Calculated properties

compound	symmetry	case	theory	mean outward shift of the defect site's first shell of neighbours [Å]	largest shift of a host atom [Å]
Ag1 Br6 Cs2 Y1	Fm-3m	neutral Br vacancy, calculated in a cell of 30 atoms	DFT-PBEsol	-0.870	1.574
Ir1 Pt1 Si2	Pmc21	neutral Si vacancy (next to 4 Ir, 2 Pt and 2 Si), calculated in a cell of 32 atoms	DFT-PBEsol	-0.013	0.119
Al3 Co4 Fe1	Im-3m	neutral Al antisite on the Co site, calculated in a cell of 32 atoms	DFT-PBE	0.077	0.105
wurtzite InN	P63mc	neutral In vacancy, 36-atom simulation cell, -1.5% equibiaxial strain parallel to (0001)	DFT-PBEsol	0.191	0.308
WMo3SeTe7	P3m1	neutral Mo vacancy (site 1 of 3), 36-atom cell	rVV10	-0.055	0.067
Ge1 N4 Si2	Pm	neutral N vacancy (site 4 of 8), calculated in a cell of 28 atoms	DFT-PBEsol	-0.130	0.162
GaAlNAs	P3m1	neutral As vacancy (next to 3 Al and 1 Ga), 32-atom cell	DFT-PBE	-0.191	0.452
Au1 Li1 S1	Fddd	neutral Li vacancy, calculated in a cell of 24 atoms	DFT-PBE	0.098	0.201
C4 Ta3 Zr1	Pm-3m	neutral Ta vacancy, calculated in a cell of 32 atoms	DFT-PBEsol	0.069	0.091
Pb1 S1 Sn1 Te1	R3m	neutral Te antisite on the Sn site, calculated in a cell of 28 atoms	DFT-PBE	0.028	0.466
N2 W1 Zr1	P3	neutral N vacancy, calculated in a cell of 36 atoms	DFT-PBEsol	-0.028	0.121
Ga1 N3 Y2	P3m1	neutral Y vacancy (site 2 of 2), calculated in a cell of 24 atoms	DFT-PBEsol	0.181	0.212
ordered In0.5Ga0.5Se0.75Te0.25	P3m1	neutral Se vacancy (site 2 of 3), calculated in a cell of 32 atoms	PBE+D3(BJ)	0.735	0.756
Zn2SSe	C222	neutral Zn vacancy, under +0.75% of biaxial strain in the (110) plane ({100} on the underlying cubic axes), 32-atom cell	DFT-PBE	-0.059	0.144
Cd3 S2 Se1	P3m1	neutral Cd vacancy (next to 3 S and 1 Se), calculated in a cell of 24 atoms	DFT-PBEsol	-0.128	0.275
Cd3 S1 Se5 Zn3	P3m1	neutral Se vacancy (site 4 of 5), calculated in a cell of 36 atoms	DFT-PBEsol	-0.574	0.707